We ran PBEsol+D3 on hexagonal antimony selenoiodide (P6₃mc, #186) and found that its average electron effective mass is 1.86 m_e.
When monoclinic Sr₄Mg₂SbAs₃ (Cm, #8) is calculated with WC, the average electron effective mass is 0.14 m_e.